According to r2SCAN, a free-standing (110) nanofilm (thickness 1.75 nm) of Rh (space group No. 225) (13 atomic layers thick, [001] transport direction, T = 300 K) (remark: not checked against measurements; magnetic here, unlike the bulk, perhaps spuriously; functionals differ widely on its moments) has a ballistic-limit G/W (chemical potential shift Δμ = -0.2 eV) of 31.2 G₀/nm, a ballistic-limit G/W (chemical potential shift Δμ = -0.1 eV) of 28.0 G₀/nm, a ballistic-limit G/W (chemical potential shift Δμ = +0.1 eV) of 26.6 G₀/nm and a ballistic-limit G/W (chemical potential shift Δμ = +0.2 eV) of 27.7 G₀/nm.

At the RPBE on rescaled r2SCAN geometries level, a free-standing 0.72 nm thick (100) film of NiAl (space group Pm-3m) (5 atomic layers, both faces Al-terminated, with 6.1 F atoms/nm² adsorbed in an ordered layer on the top face, 300 K, current along [010]) (remark: not checked against measurements) shows a conductance per unit width in the ballistic limit of 7.59 G₀/nm, a ballistic conductance per unit cross-sectional area of 0.806 ×10¹⁵ S/m², a per-area ballistic conductance ratio (G/A)/(G/A)_bulk of 0.835 and a σ/σ_bulk (same constant τ) of 0.860.

At the r2SCAN level, a free-standing (110) nanofilm (thickness 1.03 nm) of PtAl (space group No. 198) (18 atomic layers, Al termination top and bottom, bulk-truncated d_12 = 0.65 Å to the mixed Al/Pt layer, 300 K, I ∥ [1-10]) (remark: not checked against measurements) shows a ballistic-limit G/W (chemical potential shift Δμ = -0.2 eV) of 5.97 G₀/nm, a ballistic-limit G/W (chemical potential shift Δμ = -0.1 eV) of 5.67 G₀/nm, a ballistic-limit G/W (chemical potential shift Δμ = +0.1 eV) of 5.04 G₀/nm and a ballistic-limit G/W (chemical potential shift Δμ = +0.2 eV) of 4.84 G₀/nm.

According to r2SCAN, a free-standing (0001) nanofilm (thickness 1.51 nm) of Os (space group No. 194) (7 atomic layers thick, [11-20] transport direction, T = 300 K) (remark: not checked against measurements) has a ballistic-limit G/W (chemical potential shift Δμ = -0.2 eV) of 25.1 G₀/nm, a ballistic-limit G/W (chemical potential shift Δμ = -0.1 eV) of 25.3 G₀/nm, a ballistic-limit G/W (chemical potential shift Δμ = +0.1 eV) of 27.2 G₀/nm and a ballistic-limit G/W (chemical potential shift Δμ = +0.2 eV) of 27.1 G₀/nm.

At the PBEsol + non-self-consistent spin-orbit coupling on rescaled r2SCAN geometries level, a free-standing (0001) nanofilm (thickness 0.99 nm) of WC (space group No. 187) (7 atomic layers, W-terminated on both sides, T = 300 K, transport along [11-20]) (remark: not checked against measurements) shows a conductance per unit width in the ballistic limit of 6.77 G₀/nm, a ballistic conductance per unit cross-sectional area of 0.530 ×10¹⁵ S/m², a per-area ballistic conductance ratio (G/A)/(G/A)_bulk of 1.78 and a σ/σ_bulk (same constant τ) of 1.79.

At the r2SCAN level, a free-standing (111) nanofilm (thickness 0.62 nm) of NiSi2 (space group No. 225) (6 atomic layers, Si termination top and bottom, bulk-truncated d_12(Si–Ni) = 0.78 Å, ordered F adatoms (8 nm⁻²) on the top face only, 300 K, I ∥ [10-1]) (remark: not checked against measurements) shows a ballistic-limit G/W (chemical potential shift Δμ = -0.2 eV) of 7.42 G₀/nm, a ballistic-limit G/W (chemical potential shift Δμ = -0.1 eV) of 6.96 G₀/nm, a ballistic-limit G/W (chemical potential shift Δμ = +0.1 eV) of 3.94 G₀/nm and a ballistic-limit G/W (chemical potential shift Δμ = +0.2 eV) of 3.45 G₀/nm.

According to r2SCAN, a free-standing (111) nanofilm (thickness 3.91 nm) of Al (space group No. 225) (17 atomic layers thick, [1-21] transport direction, T = 300 K) (remark: not checked against measurements) has a ballistic-limit G/W (chemical potential shift Δμ = -0.2 eV) of 59.5 G₀/nm, a ballistic-limit G/W (chemical potential shift Δμ = -0.1 eV) of 59.0 G₀/nm, a ballistic-limit G/W (chemical potential shift Δμ = +0.1 eV) of 61.1 G₀/nm and a ballistic-limit G/W (chemical potential shift Δμ = +0.2 eV) of 62.6 G₀/nm.

According to r2SCAN, a free-standing (010) nanofilm (thickness 3 nm) of NiSi (space group No. 62) (18 atomic layers thick, [100] transport direction, T = 300 K) (remark: not checked against measurements) has a ballistic-limit G/W (chemical potential shift Δμ = -0.2 eV) of 21.0 G₀/nm, a ballistic-limit G/W (chemical potential shift Δμ = -0.1 eV) of 21.2 G₀/nm, a ballistic-limit G/W (chemical potential shift Δμ = +0.1 eV) of 24.0 G₀/nm and a ballistic-limit G/W (chemical potential shift Δμ = +0.2 eV) of 24.9 G₀/nm.

According to PBEsol, a free-standing (110) nanofilm (thickness 1 nm) of CoAl (space group No. 221) (5 atomic layers thick, [001] transport direction, T = 300 K) (remark: not checked against measurements) has a ballistic-limit G/W (chemical potential shift Δμ = -0.2 eV) of 11.5 G₀/nm, a ballistic-limit G/W (chemical potential shift Δμ = -0.1 eV) of 11.9 G₀/nm, a ballistic-limit G/W (chemical potential shift Δμ = +0.1 eV) of 9.45 G₀/nm and a ballistic-limit G/W (chemical potential shift Δμ = +0.2 eV) of 9.24 G₀/nm.

According to PBEsol on rescaled r2SCAN geometries, a free-standing (001) nanofilm (thickness 0.64 nm) of TiSi2 (space group No. 70) (lattice parameters ordered a < b < c, thickness 3 atomic layers, top face covered with an ordered layer of adsorbed nitrogen at 5.1 atoms/nm², [100] transport at 300 K) (remark: not checked against measurements) has a ballistic-limit G/W (chemical potential shift Δμ = -0.2 eV) of 3.90 G₀/nm, a ballistic-limit G/W (chemical potential shift Δμ = -0.1 eV) of 3.69 G₀/nm, a ballistic-limit G/W (chemical potential shift Δμ = +0.1 eV) of 4.11 G₀/nm and a ballistic-limit G/W (chemical potential shift Δμ = +0.2 eV) of 4.93 G₀/nm.

At the RPBE on rescaled r2SCAN geometries level, a free-standing (100) nanofilm (thickness 1.07 nm) of Cu (space group No. 225) (slab of 6 atomic layers, ordered O adlayer (7.8 atoms/nm²) on the top surface, 300 K, transport along [011]) (remark: not checked against measurements) shows a conductance per unit width in the ballistic limit of 11.7 G₀/nm, a ballistic conductance per unit cross-sectional area of 0.823 ×10¹⁵ S/m², a per-area ballistic conductance ratio (G/A)/(G/A)_bulk of 0.736, a σ/σ_bulk (same constant τ) of 0.579 and a G_bal/G_bal,clean along the same crystal direction of 0.750.

At the r2SCAN level, a free-standing (0001) nanofilm (thickness 2.35 nm) of Ru (space group No. 194) (11 atomic layers thick, [1-100] transport direction, T = 300 K) (remark: not checked against measurements) shows a ballistic-limit G/W (chemical potential shift Δμ = -0.2 eV) of 43.7 G₀/nm, a ballistic-limit G/W (chemical potential shift Δμ = -0.1 eV) of 43.5 G₀/nm, a ballistic-limit G/W (chemical potential shift Δμ = +0.1 eV) of 47.7 G₀/nm and a ballistic-limit G/W (chemical potential shift Δμ = +0.2 eV) of 47.3 G₀/nm.

At the r2SCAN level, a free-standing (110) nanofilm (thickness 0.68 nm) of WSi2 (space group No. 139) (slab of 3 atomic layers, ordered F adlayer (5.6 atoms/nm²) on the top surface, 300 K, transport along [1-10]) (remark: not checked against measurements; magnetic here, unlike the bulk, perhaps spuriously) shows a conductance per unit width in the ballistic limit of 4.65 G₀/nm, a ballistic conductance per unit cross-sectional area of 0.529 ×10¹⁵ S/m², a per-area ballistic conductance ratio (G/A)/(G/A)_bulk of 4.03, a σ/σ_bulk (same constant τ) of 2.40, a majority-spin ballistic conductance fraction G_maj/(G_maj + G_min) of 52 % and a G_bal/G_bal,clean along the same crystal direction of 0.665.

At the PBEsol + non-self-consistent spin-orbit coupling level, a free-standing (111) nanofilm (thickness 2.94 nm) of Pt (space group No. 225) (13 atomic layers thick, [1-21] transport direction, T = 300 K) (remark: not checked against measurements) shows a conductance per unit width in the ballistic limit of 56.5 G₀/nm, a ballistic conductance per unit cross-sectional area of 1.49 ×10¹⁵ S/m², a per-area ballistic conductance ratio (G/A)/(G/A)_bulk of 0.840 and a σ/σ_bulk (same constant τ) of 0.739.

According to PBEsol + non-self-consistent spin-orbit coupling on rescaled r2SCAN geometries, a free-standing (110) nanofilm (thickness 0.68 nm) of Ir (space group No. 225) (slab of 5 atomic layers, ordered H adlayer (9.5 atoms/nm²) on the top surface, 300 K, transport along [001]) (remark: not checked against measurements; functionals differ widely on its moments) has a ballistic-limit G/W (chemical potential shift Δμ = -0.2 eV) of 7.93 G₀/nm, a ballistic-limit G/W (chemical potential shift Δμ = -0.1 eV) of 8.10 G₀/nm, a ballistic-limit G/W (chemical potential shift Δμ = +0.1 eV) of 8.99 G₀/nm and a ballistic-limit G/W (chemical potential shift Δμ = +0.2 eV) of 9.41 G₀/nm.

At the RPBE on rescaled r2SCAN geometries level, a free-standing 0.61 nm thick (111) film of CoSi2 (space group Fm-3m) (6 atomic layers, both faces Si-terminated and cut 0.77 Å above the next Co layer, with 8.2 N atoms/nm² adsorbed in an ordered layer on the top face, 300 K, current along [1-21]) (remark: not checked against measurements) shows a conductance per unit width in the ballistic limit of 5.29 G₀/nm, a ballistic conductance per unit cross-sectional area of 0.659 ×10¹⁵ S/m², a per-area ballistic conductance ratio (G/A)/(G/A)_bulk of 0.827, a σ/σ_bulk (same constant τ) of 0.429 and a G_bal/G_bal,clean along the same crystal direction of 0.654.